Relaxed structures from a DFT study of atomic C adsorbed on Ru/Si-terminated CsCl-type RuSi(110) precovered with 12.3 Si per nm²

They can include metastable forms and reference structures, such as a clean host or a free molecule. Learned potentials proposed many of the starting structures, and made any amorphous part.

A slab (Ru32Si44), relaxed in rev-vdW-DF2 with the first 32 atoms held:
76
Lattice="10.1525 0 0 -3.3842 9.5719 0 0 0 22.5" pbc="T T F"
Ru 0.846 1.196 6
Si 3.384 1.196 6
Ru 5.922 1.196 6
Si 8.46 1.196 6
Si 0 3.59 6
Ru 2.538 3.59 6
Si 5.076 3.59 6
Ru 7.614 3.59 6
Ru -0.846 5.982 6
Si 1.692 5.982 6
Ru 4.23 5.982 6
Si 6.768 5.982 6
Si -1.692 8.375 6
Ru 0.846 8.375 6
Si 3.384 8.375 6
Ru 5.922 8.375 6
Si 0 0 8.072
Ru 2.538 0 8.072
Si 5.076 0 8.072
Ru 7.614 0 8.072
Ru -0.846 2.393 8.072
Si 1.692 2.393 8.072
Ru 4.23 2.393 8.072
Si 6.768 2.393 8.072
Si -1.692 4.786 8.072
Ru 0.846 4.786 8.072
Si 3.384 4.786 8.072
Ru 5.922 4.786 8.072
Ru -2.538 7.179 8.072
Si 0 7.179 8.072
Ru 2.538 7.179 8.072
Si 5.076 7.179 8.072
Ru 5.923 1.198 10.146
Ru 2.538 3.589 10.134
Ru 7.615 3.591 10.141
Ru -0.845 5.984 10.147
Ru 0.847 8.377 10.141
Ru 5.922 8.375 10.134
Ru 0.846 1.197 10.15
Si 3.368 1.208 10.152
Si 8.478 1.186 10.153
Si 0.016 3.578 10.152
Si 5.061 3.602 10.154
Si 1.709 5.972 10.153
Ru 4.23 5.983 10.15
Si 6.752 5.994 10.152
Si -1.708 8.388 10.154
Si 3.4 8.364 10.152
Si 6.788 2.42 12.124
Si 8.442 4.761 12.126
Si 0.019 7.207 12.124
Si 1.674 9.547 12.126
Ru 2.519 0.014 12.246
Ru -0.826 2.381 12.246
Ru 4.207 2.409 12.208
Ru 0.87 4.77 12.208
Ru 5.903 4.8 12.246
Ru 2.558 7.166 12.246
Ru 7.591 7.195 12.208
Ru 4.254 9.556 12.208
Si 1.717 2.428 12.254
Si 3.36 4.751 12.25
Si 5.101 7.214 12.254
Si 6.744 9.537 12.25
Si 4.198 0.926 14.273
Si 7.647 1.47 14.27
Si 5.606 2.914 14.27
Si -0.526 4.266 14.272
Si 7.583 5.712 14.273
Si 0.879 6.256 14.269
Si -1.162 7.699 14.27
Si 2.858 9.053 14.272
Si 1.915 0.439 14.666
Si -0.224 1.952 14.667
Si 5.3 5.226 14.666
Si 3.161 6.738 14.667

A slab (Ru32Si44), relaxed in rev-vdW-DF2 with the first 32 atoms held:
76
Lattice="10.1525 0 0 -3.3842 9.5719 0 0 0 22.5" pbc="T T F"
Ru 0.846 1.196 6
Si 3.384 1.196 6
Ru 5.922 1.196 6
Si 8.46 1.196 6
Si 0 3.59 6
Ru 2.538 3.59 6
Si 5.076 3.59 6
Ru 7.614 3.59 6
Ru -0.846 5.982 6
Si 1.692 5.982 6
Ru 4.23 5.982 6
Si 6.768 5.982 6
Si -1.692 8.375 6
Ru 0.846 8.375 6
Si 3.384 8.375 6
Ru 5.922 8.375 6
Si 0 0 8.072
Ru 2.538 0 8.072
Si 5.076 0 8.072
Ru 7.614 0 8.072
Ru -0.846 2.393 8.072
Si 1.692 2.393 8.072
Ru 4.23 2.393 8.072
Si 6.768 2.393 8.072
Si -1.692 4.786 8.072
Ru 0.846 4.786 8.072
Si 3.384 4.786 8.072
Ru 5.922 4.786 8.072
Ru -2.538 7.179 8.072
Si 0 7.179 8.072
Ru 2.538 7.179 8.072
Si 5.076 7.179 8.072
Ru 0.843 1.192 10.132
Ru 5.926 1.203 10.146
Ru 2.541 3.594 10.132
Ru 7.609 3.583 10.147
Ru -0.842 5.989 10.146
Ru 4.227 5.978 10.132
Ru 0.841 8.368 10.147
Ru 5.925 8.38 10.132
Si 3.389 1.192 10.155
Si 8.464 1.193 10.164
Si -0.007 3.593 10.155
Si 5.072 3.592 10.164
Si 1.695 5.979 10.164
Si 6.774 5.978 10.155
Si -1.697 8.378 10.164
Si 3.377 8.379 10.155
Si 1.691 2.393 12.099
Si 5.076 7.179 12.099
Ru 2.531 0.015 12.225
Si 5.076 0 12.168
Si 10.152 0 12.219
Ru -0.83 2.392 12.225
Ru 4.211 2.392 12.223
Si -1.693 4.786 12.168
Ru 0.85 4.769 12.223
Si 3.383 4.786 12.219
Ru 5.915 4.801 12.225
Ru 2.555 7.178 12.225
Ru 7.595 7.178 12.223
Ru 4.234 9.555 12.223
Si 6.768 2.393 12.267
Si 0 7.179 12.267
Si 2.731 1.65 14.293
Si 0.644 3.127 14.293
Si 6.116 6.436 14.293
Si 4.028 7.913 14.293
Si 7.073 0.733 14.528
Si 5.1 2.127 14.527
Si 8.426 2.646 14.528
Si 6.454 4.04 14.527
Si 0.305 5.519 14.528
Si -1.669 6.914 14.528
Si 1.657 7.432 14.527
Si -0.316 8.827 14.528

A slab (CRu32Si44), relaxed in rev-vdW-DF2 with the first 32 atoms held:
77
Lattice="10.1525 0 0 -3.3842 9.5719 0 0 0 22.5" pbc="T T F"
Ru 0.846 1.196 6
Si 3.384 1.196 6
Ru 5.922 1.196 6
Si 8.46 1.196 6
Si 0 3.59 6
Ru 2.538 3.59 6
Si 5.076 3.59 6
Ru 7.614 3.59 6
Ru -0.846 5.982 6
Si 1.692 5.982 6
Ru 4.23 5.982 6
Si 6.768 5.982 6
Si -1.692 8.375 6
Ru 0.846 8.375 6
Si 3.384 8.375 6
Ru 5.922 8.375 6
Si 0 0 8.072
Ru 2.538 0 8.072
Si 5.076 0 8.072
Ru 7.614 0 8.072
Ru -0.846 2.393 8.072
Si 1.692 2.393 8.072
Ru 4.23 2.393 8.072
Si 6.768 2.393 8.072
Si -1.692 4.786 8.072
Ru 0.846 4.786 8.072
Si 3.384 4.786 8.072
Ru 5.922 4.786 8.072
Ru -2.538 7.179 8.072
Si 0 7.179 8.072
Ru 2.538 7.179 8.072
Si 5.076 7.179 8.072
Ru 0.866 1.202 10.126
Si 8.513 1.191 10.128
Ru 7.629 3.581 10.125
Ru -0.859 5.992 10.134
Si -1.713 8.364 10.138
Ru 0.836 8.392 10.124
Si 3.392 8.396 10.112
Ru 5.905 8.372 10.116
Si 3.382 1.194 10.177
Ru 5.914 1.208 10.171
Si 0.014 3.614 10.183
Ru 2.555 3.58 10.236
Si 5.073 3.579 10.194
Ru 4.237 5.949 10.167
Si 6.759 5.935 10.172
Si 1.664 6.011 10.174
Si 6.904 2.353 12.089
Si 5.076 7.154 12.131
Ru -0.769 2.383 12.205
Si 1.738 2.406 12.246
Si 8.43 4.769 12.207
Si 3.222 4.982 12.172
Ru 7.523 7.141 12.201
Si -0.071 7.209 12.174
Ru 2.599 7.331 12.161
Si -3.365 9.545 12.179
Ru -0.888 9.534 12.184
Si 1.703 9.55 12.185
Ru 7.714 0.036 12.257
Ru 5.972 4.595 12.28
Ru 0.753 4.923 12.293
Ru 4.317 2.239 12.534
Si 3.703 4.056 14.158
Si 3.892 0.592 14.349
Si 7.957 1.434 14.277
Si 6.037 2.963 14.276
Si 4.148 8.142 14.255
Si 5.994 6.439 14.418
Si 1.781 8.04 14.428
Si 1.608 0.037 14.499
Si 0.116 1.988 14.491
Si 0.286 6.179 14.529
Si 1.333 4.051 14.62
C 5.439 4.678 14.555
Si -1.951 7.216 14.594

A slab (CRu32Si44), relaxed in rev-vdW-DF2 with the first 32 atoms held:
77
Lattice="10.1525 0 0 -3.3842 9.5719 0 0 0 22.5" pbc="T T F"
Ru 0.846 1.196 6
Si 3.384 1.196 6
Ru 5.922 1.196 6
Si 8.46 1.196 6
Si 0 3.59 6
Ru 2.538 3.59 6
Si 5.076 3.59 6
Ru 7.614 3.59 6
Ru -0.846 5.982 6
Si 1.692 5.982 6
Ru 4.23 5.982 6
Si 6.768 5.982 6
Si -1.692 8.375 6
Ru 0.846 8.375 6
Si 3.384 8.375 6
Ru 5.922 8.375 6
Si 0 0 8.072
Ru 2.538 0 8.072
Si 5.076 0 8.072
Ru 7.614 0 8.072
Ru -0.846 2.393 8.072
Si 1.692 2.393 8.072
Ru 4.23 2.393 8.072
Si 6.768 2.393 8.072
Si -1.692 4.786 8.072
Ru 0.846 4.786 8.072
Si 3.384 4.786 8.072
Ru 5.922 4.786 8.072
Ru -2.538 7.179 8.072
Si 0 7.179 8.072
Ru 2.538 7.179 8.072
Si 5.076 7.179 8.072
Ru 0.855 1.214 10.143
Si 8.476 1.204 10.141
Ru 7.641 3.577 10.135
Ru -0.858 6.002 10.114
Ru 4.235 5.96 10.121
Si 6.781 5.989 10.101
Si -1.684 8.387 10.141
Ru 0.843 8.396 10.115
Si 3.384 8.367 10.104
Ru 5.928 8.377 10.092
Si 3.412 1.22 10.208
Ru 5.908 1.236 10.184
Si -0.01 3.599 10.176
Ru 2.574 3.578 10.241
Si 5.074 3.59 10.214
Si 1.678 5.977 10.178
Si 5.056 7.148 12.117
Ru 2.564 7.224 12.132
Si -3.36 9.539 12.144
Ru 9.292 2.318 12.247
Si 1.681 2.365 12.197
Ru 0.74 4.843 12.23
Ru 5.989 4.806 12.174
Si 8.437 4.756 12.226
Si -0.034 7.181 12.175
Ru 7.585 7.205 12.18
Ru 4.271 9.521 12.158
Ru -0.816 9.561 12.187
Si 1.734 9.559 12.162
Si 6.826 2.422 12.258
Si 3.321 4.884 12.335
Ru 4.385 2.42 12.504
C 3.43 3.977 13.99
Si 8.033 1.252 14.257
Si 6.105 6.53 14.327
Si 4.272 8.237 14.271
Si 4.115 0.541 14.424
Si 1.602 3.924 14.372
Si 5.182 4.298 14.437
Si 1.922 7.966 14.418
Si 0.239 1.925 14.473
Si 0.469 6.078 14.482
Si -1.739 7.252 14.487
Si 1.812 0.075 14.552
Si 5.851 2.117 14.762

A slab (CRu32Si44), relaxed in rev-vdW-DF2 with the first 32 atoms held:
77
Lattice="10.1525 0 0 -3.3842 9.5719 0 0 0 22.5" pbc="T T F"
Ru 0.846 1.196 6
Si 3.384 1.196 6
Ru 5.922 1.196 6
Si 8.46 1.196 6
Si 0 3.59 6
Ru 2.538 3.59 6
Si 5.076 3.59 6
Ru 7.614 3.59 6
Ru -0.846 5.982 6
Si 1.692 5.982 6
Ru 4.23 5.982 6
Si 6.768 5.982 6
Si -1.692 8.375 6
Ru 0.846 8.375 6
Si 3.384 8.375 6
Ru 5.922 8.375 6
Si 0 0 8.072
Ru 2.538 0 8.072
Si 5.076 0 8.072
Ru 7.614 0 8.072
Ru -0.846 2.393 8.072
Si 1.692 2.393 8.072
Ru 4.23 2.393 8.072
Si 6.768 2.393 8.072
Si -1.692 4.786 8.072
Ru 0.846 4.786 8.072
Si 3.384 4.786 8.072
Ru 5.922 4.786 8.072
Ru -2.538 7.179 8.072
Si 0 7.179 8.072
Ru 2.538 7.179 8.072
Si 5.076 7.179 8.072
Ru 2.535 3.567 10.129
Si 5.091 3.63 10.15
Ru 7.612 3.558 10.075
Si 1.677 5.936 10.147
Ru -0.839 6.01 10.101
Ru 4.211 5.984 10.108
Ru 0.833 8.409 10.125
Si 3.357 8.358 10.142
Ru 0.825 1.195 10.182
Si 3.402 1.226 10.177
Ru 5.943 1.182 10.155
Si 8.446 1.186 10.167
Si -0.074 3.575 10.196
Si 6.853 5.985 10.163
Si -1.676 8.399 10.203
Ru 5.955 8.355 10.159
Ru 6.02 4.912 12.122
Si -0.007 7.149 12.095
Si 5.062 7.136 12.122
Si 5.075 0.019 12.195
Si 1.7 2.397 12.219
Ru 4.331 2.516 12.203
Si 6.744 2.571 12.192
Ru 0.778 4.682 12.187
Si 3.327 4.811 12.186
Ru 2.453 7.142 12.159
Si 6.745 9.558 12.22
Ru 2.603 0.103 12.286
Ru 9.141 2.284 12.287
Ru -2.448 7.225 12.306
Ru 4.208 9.408 12.259
Si 8.36 4.683 12.839
C -1.476 5.91 14.237
Si 3.922 7.895 14.216
Si 7.647 1.251 14.254
Si 5.325 5.914 14.328
Si 0.347 5.667 14.425
Si -2.034 9.274 14.437
Si 3.74 0.054 14.548
Si -0.135 1.646 14.539
Si 5.232 1.943 14.47
Si 1.395 3.57 14.501
Si 3.897 3.891 14.478
Si 1.633 7.626 14.48
Si 7.375 7.021 14.832

A slab (CRu32Si44), relaxed in rev-vdW-DF2 with the first 32 atoms held:
77
Lattice="10.1525 0 0 -3.3842 9.5719 0 0 0 22.5" pbc="T T F"
Ru 0.846 1.196 6
Si 3.384 1.196 6
Ru 5.922 1.196 6
Si 8.46 1.196 6
Si 0 3.59 6
Ru 2.538 3.59 6
Si 5.076 3.59 6
Ru 7.614 3.59 6
Ru -0.846 5.982 6
Si 1.692 5.982 6
Ru 4.23 5.982 6
Si 6.768 5.982 6
Si -1.692 8.375 6
Ru 0.846 8.375 6
Si 3.384 8.375 6
Ru 5.922 8.375 6
Si 0 0 8.072
Ru 2.538 0 8.072
Si 5.076 0 8.072
Ru 7.614 0 8.072
Ru -0.846 2.393 8.072
Si 1.692 2.393 8.072
Ru 4.23 2.393 8.072
Si 6.768 2.393 8.072
Si -1.692 4.786 8.072
Ru 0.846 4.786 8.072
Si 3.384 4.786 8.072
Ru 5.922 4.786 8.072
Ru -2.538 7.179 8.072
Si 0 7.179 8.072
Ru 2.538 7.179 8.072
Si 5.076 7.179 8.072
Ru 0.839 1.197 10.13
Si 8.437 1.173 10.133
Ru 2.551 3.583 10.142
Ru 7.619 3.596 10.115
Ru 4.244 5.958 10.113
Si 6.795 6.017 10.13
Si 3.356 8.346 10.139
Si -1.686 8.412 10.117
Ru 5.903 8.381 10.093
Si 3.417 1.227 10.155
Ru 5.927 1.195 10.154
Si -0.011 3.566 10.162
Si 5.104 3.621 10.167
Ru -0.841 5.991 10.198
Si 1.672 5.955 10.208
Ru 0.842 8.366 10.178
Si 5.067 7.164 12.119
Si 5.094 0.009 12.245
Ru 2.593 0.138 12.219
Si 10.125 0.053 12.206
Ru 9.185 2.262 12.178
Si 1.689 2.382 12.17
Ru 4.351 2.506 12.24
Si 6.76 2.514 12.217
Ru 0.793 4.596 12.25
Si 8.484 4.683 12.212
Si 3.383 4.787 12.186
Ru 6.065 4.955 12.189
Ru 2.602 7.113 12.193
Si -0.179 7.319 12.223
Ru -2.568 7.401 12.219
Ru 4.202 9.447 12.214
C 0.724 6.555 13.667
Si 7.655 1.287 14.242
Si 7.577 6.017 14.209
Si 4.074 8.005 14.271
Si -2.146 8.86 14.302
Si -0.109 1.4 14.43
Si -0.26 5.184 14.448
Si 5.215 5.797 14.403
Si 1.737 7.922 14.383
Si 3.621 0.169 14.467
Si 5.223 1.961 14.535
Si 1.289 3.4 14.502
Si 3.793 3.829 14.489

A slab (Ru32Si44), relaxed in rev-vdW-DF2 with the first 32 atoms held:
76
Lattice="10.1525 0 0 -3.3842 9.5719 0 0 0 22.5" pbc="T T F"
Ru 0.846 1.196 6
Si 3.384 1.196 6
Ru 5.922 1.196 6
Si 8.46 1.196 6
Si 0 3.59 6
Ru 2.538 3.59 6
Si 5.076 3.59 6
Ru 7.614 3.59 6
Ru -0.846 5.982 6
Si 1.692 5.982 6
Ru 4.23 5.982 6
Si 6.768 5.982 6
Si -1.692 8.375 6
Ru 0.846 8.375 6
Si 3.384 8.375 6
Ru 5.922 8.375 6
Si 0 0 8.072
Ru 2.538 0 8.072
Si 5.076 0 8.072
Ru 7.614 0 8.072
Ru -0.846 2.393 8.072
Si 1.692 2.393 8.072
Ru 4.23 2.393 8.072
Si 6.768 2.393 8.072
Si -1.692 4.786 8.072
Ru 0.846 4.786 8.072
Si 3.384 4.786 8.072
Ru 5.922 4.786 8.072
Ru -2.538 7.179 8.072
Si 0 7.179 8.072
Ru 2.538 7.179 8.072
Si 5.076 7.179 8.072
Ru 7.637 3.57 10.113
Ru -0.84 5.983 10.134
Ru 4.211 5.974 10.116
Si 6.805 6.013 10.136
Si 3.357 8.348 10.145
Ru 0.842 8.389 10.136
Ru 5.913 8.377 10.117
Ru 0.845 1.191 10.164
Si 3.409 1.234 10.178
Ru 5.937 1.19 10.155
Si 8.443 1.173 10.157
Si -0.027 3.563 10.197
Ru 2.51 3.584 10.163
Si 5.093 3.62 10.156
Si 1.673 5.949 10.159
Si -1.66 8.421 10.168
Ru 6.034 4.895 12.118
Si 5.086 7.14 12.146
Si 5.092 0.011 12.23
Ru 9.193 2.236 12.245
Si 1.697 2.401 12.239
Ru 4.328 2.522 12.205
Si 6.761 2.516 12.223
Si 3.354 4.809 12.221
Si 8.443 4.771 12.233
Ru 2.478 7.104 12.189
Si -0.005 7.164 12.174
Ru -2.494 7.285 12.185
Ru 4.19 9.413 12.247
Si 6.75 9.559 12.198
Ru 2.631 0.097 12.26
Ru 0.733 4.719 12.259
Si 7.656 1.228 14.263
Si 3.977 7.872 14.252
Si 5.593 5.91 14.354
Si -1.997 9.123 14.38
Si 3.787 0.009 14.539
Si -0.1 1.574 14.502
Si 5.236 1.924 14.475
Si 1.37 3.605 14.536
Si 3.972 3.938 14.487
Si 0.078 5.634 14.548
Si 1.604 7.51 14.474
Si -2.239 6.71 14.565
